Simulation summary

Compound  Symmetry  Theory  Result
CoRuO₂(BO₃)  P1̄, triclinic  r2SCAN+U  ρ 5.41 g/cc; energy relative to competing phases 37 meV/atom
ZnFeAl₂Te₆  P1, triclinic  r2SCAN+rVV10  ρ 5.49 g/cc; energy relative to competing phases 56 meV/atom; cohesion energy 3.27 eV/atom; density of states at the Fermi level 0.04 per eV per atom